With HSE06 on r2SCAN geometries, we obtain for an O atom (bonded to 3 Ga; 3.33 Å from the defect) (the higher in coupling of 2 such) at an O vacancy holding one H (charge +1; as H on metal; the missing O was bonded to 3 Ga; nearest metals Ga at 1.8 Å, Ga at 2.1 Å, Ga at 2.4 Å, Ga at 3.2 Å and Ga at 3.5 Å) in amorphous Ga2O3 (remark: such values missed their lab check; a learned potential made the glass) a C_Q(¹⁷O) of 5.11 MHz.

Calculations on an O atom (bonded to 2 Ga and 1 Zn at 1.82 to 2.22 Å) in amorphous In-Ga-Zn oxide (In:Ga:Zn = 1:4:1) (defect-free, quenched sample 5) with HSE06 on r2SCAN geometries (remark: such values missed their lab check; a learned potential made the glass; the sign means little, as η is near 1) yield a C_Q(¹⁷O) of 5.92 MHz.

With r²SCAN, we obtain for an O atom (bonded to 1 In and 2 Ga at 1.85 to 2.12 Å) in amorphous indium gallium zinc oxide with an atomic ratio of In:Ga:Zn = 3:1:1 (melt-quench model no. 5, without defects) (remark: such values missed their lab check; a learned potential made the glass) a C_Q(¹⁷O) of 4.60 MHz and an EFG asymmetry parameter η of 0.67.

Calculations on an O atom (bonded to 4 Zn; 1.59 Å from the defect) at interstitial H (charge -1; as a hydroxyl; nearest metals Zn at 2.2 Å, Zn at 2.4 Å, Zn at 2.5 Å, Zn at 2.5 Å and Zn at 2.6 Å) in a-In-Zn-O (cation ratio In:Zn = 1:3) with r²SCAN (remark: such values missed their lab check; a learned potential made the glass; it may ionize in a larger cell; metals trap two of the electrons, and in HSE06 such forms are almost never as stable as charge +1) yield a C_Q(¹⁷O) of -1.26 MHz and an EFG asymmetry parameter η of 0.64.

With r²SCAN, we obtain for an O atom (bonded to 2 In and 2 Zn; 3.06 Å from the defect) at interstitial H (charge -1; as H on metal; nearest metals Zn at 1.6 Å, Zn at 2.2 Å, Zn at 2.7 Å, In at 2.8 Å and Zn at 3.0 Å) in amorphous In-Zn oxide (In:Zn = 2:1) (remark: such values missed their lab check; a learned potential made the glass; usually not the lowest form at this charge; includes a lasting rearrangement of the glass) a C_Q(¹⁷O) of 2.77 MHz and an EFG asymmetry parameter η of 0.71.

With LAK on r2SCAN geometries, we obtain for an O atom (bonded to 2 In and 2 Zn; 3.07 Å from the defect) at an O vacancy with one H 3.6 Å away (charge -1; as H on metal; the missing O was bonded to 3 In and 1 Zn; the metals nearest to the vacant site are In at 1.7 Å, In at 2.0 Å, In at 2.3 Å, In at 3.5 Å and In at 3.9 Å) in amorphous indium gallium zinc oxide with an atomic ratio of In:Ga:Zn = 10:1:1 (remark: such values missed their lab check; a learned potential made the glass; it may ionize in a larger cell; metals trap two of the electrons, and in HSE06 such forms are almost never as stable as charge +1) a C_Q(¹⁷O) of 0.98 MHz.

With HSE06 on r2SCAN geometries, we obtain for an O atom (bonded to 2 In and 1 Ga at 1.83 to 2.18 Å) in a-In-Ga-O (cation ratio In:Ga = 2:1) (melt-quench model no. 6, without defects) (remark: such values missed their lab check; a learned potential made the glass) a C_Q(¹⁷O) of 5.56 MHz.

Calculations on an O atom (bonded to 1 Ga and 3 Zn; 3.55 Å from the defect) at an O vacancy with one H 4.2 Å away (charge -1; as H on metal; the missing O was bonded to 2 In and 2 Ga; the metals nearest to the vacant site are In at 1.6 Å, Zn at 1.8 Å, Ga at 1.9 Å, Ga at 3.1 Å and Ga at 3.6 Å) in amorphous In-Ga-Zn oxide (In:Ga:Zn = 2:3:1) with r²SCAN (remark: such values missed their lab check; a learned potential made the glass; it may ionize in a larger cell; metals trap two of the electrons, and in HSE06 such forms are almost never as stable as charge +1) yield a C_Q(¹⁷O) of -1.76 MHz and an EFG asymmetry parameter η of 0.64.

Calculations on an O atom (bonded to 1 In and 2 Ga; 2.57 Å from the defect) at an O vacancy holding one H (charge -1; as H on metal; the missing O was bonded to 3 In and 1 Ga; nearest metals In at 1.6 Å, Ga at 1.7 Å, In at 2.4 Å, In at 2.4 Å and Ga at 3.6 Å) in a-In-Ga-O (cation ratio In:Ga = 1:1) with LAK on r2SCAN geometries (remark: such values missed their lab check; a learned potential made the glass; metals trap two of the electrons, and in HSE06 such forms are almost never as stable as charge +1) yield a C_Q(¹⁷O) of 3.81 MHz.

Calculations on an O atom (bonded to 2 In and 2 Zn; 3.05 Å from the defect) (the lower in coupling of 2 such) at an O vacancy holding one H (charge -1; as H on metal; the missing O was bonded to 1 In, 1 Ga and 2 Zn; nearest metals Ga at 1.9 Å, Zn at 2.1 Å, In at 2.4 Å, Zn at 2.6 Å and In at 3.3 Å) in amorphous indium gallium zinc oxide with an atomic ratio of In:Ga:Zn = 1:1:4 with HSE06 on r2SCAN geometries (remark: such values missed their lab check; a learned potential made the glass; it may ionize in a larger cell; metals trap two of the electrons, and in HSE06 such forms are almost never as stable as charge +1) yield a C_Q(¹⁷O) of 1.88 MHz.

With HSE06 on r2SCAN geometries, we obtain for an O atom (bonded to 2 In and 2 Ga at 1.90 to 2.33 Å) in a-In-Ga-O (cation ratio In:Ga = 3:1) (melt-quench model no. 5, without defects) (remark: such values missed their lab check; a learned potential made the glass) a C_Q(¹⁷O) of -2.45 MHz.

With r²SCAN, we obtain for an O atom (bonded to 3 In and 1 Zn at 2.05 to 2.24 Å) in amorphous indium gallium zinc oxide with an atomic ratio of In:Ga:Zn = 2:1:3 (melt-quench model no. 5, without defects) (remark: such values missed their lab check; a learned potential made the glass) a C_Q(¹⁷O) of -2.17 MHz and an EFG asymmetry parameter η of 0.57.